We ran AM05 on Zn₃Mg₂S₄Te (R3m) and found that its calculated minimum direct band gap is 0.249 eV.